Calculated properties

pyrite iron disulphide [Pa-3, No. 205] / r²SCAN0 / theoretical band gap 4.01 eV